Calculated properties

Compound	Space group	Case	Functional	Remark	Result
CoAl(110) slab with Al/Co termination and a NH adsorbate layer	-	surface cell area 0.91 nm²	r2SCAN+rVV10//rev-vdW-DF2	not checked against measurements; the slab's lower magnetic state isn't used	mean formation energy per adsorbate at 1.1 per nm², against NH3(g) and H2(g) -0.53 eV; mean formation energy per adsorbate at 4.4 per nm², against NH3(g) and H2(g) -0.65 eV; mean formation energy per adsorbate at 6.6 per nm², against NH3(g) and H2(g) -0.62 eV; mean formation energy per adsorbate at 14.3 per nm², against NH3(g) and H2(g) 0.06 eV
Si(111), with one H on each top Si atom	-	etch step (*Si)SiH(OH)2 → *SiH + Si(OH)2(g) (Si(OH)2 leaving), 1.15 nm² cell	RPBE//r2SCAN+rVV10	r2SCAN+rVV10 missed its lab check on desorption	reaction energy to the separated products 1.04 eV; desorption energy (E_des) of the gas-phase product -0.11 eV
acetic acid adsorbed on fluorinated anatase TiO2(101), with 5.2 terminal F and 5.2 bridging F per nm²	-	coverage 0.86 per nm², intact	rev-vdW-DF2//r2SCAN+rVV10	not checked against measurements	adsorption energy, defined as E(adsorbate/surface) − E(surface) − E(free adsorbate) -0.52 eV
aqueous cleavage of the Si-O bond of Si(OH)2-O in the ring Si(OH)2O(Si(OH)2O)3 (a cluster model of SiO2) by water	-	microsolvated by 3 additional waters, in pure water, associative channel	LC-ωPBE-D3(BJ)/SMD//B3LYP-D4	this method missed its lab check	Gibbs energy ΔG of the post-reactive complex relative to the reactants at infinite separation (25 °C) 6.3 kJ/mol
Sn_Ga with added H near the a-Al2O3/a-InGa3Zn2O8 interface	-	distance from interface 1 into the amorphous InGa3Zn2O8: 6.3 Å	HSE06	one site in one model; one charge is only metastable; the glass itself may hold the carrier; includes a wider rearrangement of the stack; its depth differs with its charge; this method missed its lab check	(+2/0) charge transition level above the VBM of amorphous InGa3Zn2O8 3.37 eV
initially bare AlN(10-10) surface at HF coverage of 9.7 nm⁻²	-	reaction HF(g) → HF(surface, split or whole), 0.93 nm² surface cell	RPBE//r2SCAN+rVV10	not checked against measurements; a rebuilt layer, which a real surface needn't reach	mean reaction energy between zero coverage and this coverage -2.30 eV; avg. reaction energy, initial coverage 6.5 nm⁻², final coverage as stated -0.72 eV
IGZO (InGaZnO4)	P2/m, monoclinic	defect pair of a Ga-on-Zn antisite and a N-for-O substitution, Ga and Zn ordered in rows, charge +1, spin 1/2, on the O site with 2 Ga and 2 Zn at a mean 2.03 Å, about Cs symmetry, nucleus: Zn with 4 O at 1.93 to 2.02 Å, 2.55 Å from the atom with the most spin	HSE06	the isotropic part lacks core polarization	⁶⁷Zn Fermi contact parameter a -16.4 MHz; ⁶⁷Zn anisotropic hyperfine constant b (A∥ = a + 2b) 2.05 MHz
3C-SiC	F-43m	interstitial Cu, in the lowest form on its migration path	PBEsol	not checked against measurements	relaxation volume in charge state +1 with the Fermi level at the valence band maximum 10.1 Å³; V_rel (q = +1, EF = CBM) 9.5 Å³
aqueous oxidation of the Si-Si bond of SiH2(OH)-Si(GeH3)3 (a cluster model of SiGe) by peracetic acid	-	microsolvated by 3 additional H2O, c(etchant) = 1 mol/L, oxidation in multiple steps	r2SCAN-D4/SMD//B3LYP-D4	this method missed its lab check	ΔG(separated reactants → reactant complex) at 25 °C 22.2 kJ/mol; ΔG(separated reactants → intermediate adduct) at 25 °C 60.0 kJ/mol; free energy of the second transition state (formation of the Si-O bond with cleavage of the Si-Si and O-O bonds) with respect to the isolated reactants at 25 °C 43.1 kJ/mol; Gibbs energy ΔG of the post-reactive complex relative to the reactants at infinite separation (25 °C) -476.0 kJ/mol
bare Pt(111)	-	one impact of a neutral 6.8 eV Xe atom, incident at 30° from the normal, on a line that passes 2.00 Å from Pt at the top and 1.15 Å from Pt at the top, slab at 0 K, depths below the host's highest atom, negative above it	r2SCAN molecular dynamics	one trajectory, not a mean	distance from the projectile to the nearest atom at 1.3 fs 4.47 Å; distance from the projectile to the nearest atom at 24 fs 3.83 Å; distance from the projectile to the nearest atom at 44.4 fs 3.29 Å; distance from the projectile to the nearest atom at 64.9 fs 2.80 Å; distance from the projectile to the nearest atom at 86.4 fs 2.41 Å; distance from the projectile to the nearest atom at 118.7 fs 2.22 Å
ScAl7N8	Cm, monoclinic	Ta at an interstitial site, ordered phase of the alloy	HSE06	-	distance between Ta and its nearest neighbor N in the -2 charge state 2.12 Å
amorphous SiO2 with 4.1 OH/nm²	-	reaction [C4H7O2]* + MoCl5 → Cl* + [C4H7O2]MoCl4 at a full inhibitor layer of butanoic acid (bound by nPrCOOH + OH* → C4H7O2* + H2O; 3.4 per nm²), surface cell area 1.45 nm², p = 10 Pa	transition-state theory on optB88-vdW//r2SCAN+rVV10	not checked against measurements; an unconfirmed saddle; one patch of a glass that a learned potential made; the separated products may be too high; the slab has a lower form; with estimated vibrations	common logarithm of the net per-site reaction rate in s⁻¹ at 250 °C, competition from other reactions ignored -5.6; common logarithm of the net per-site reaction rate in s⁻¹ at 400 °C, competition from other reactions ignored -4.3; common logarithm of the net per-site reaction rate in s⁻¹ at 550 °C, competition from other reactions ignored -3.6